DFT results

Compound; Case; Functional; d(Fe-O) of the new bond, product [angstrom]
hydroxylated monoclinic-phase HfO2 (-111), OH site density 2.3 per nm² terminal plus 2.3 per nm² bridging; reaction Fe(CO)5 → Fe(CO)4* + CO (neutral ligand's displacement), surface cell area 1.31 nm²; r2SCAN+rVV10; 2.13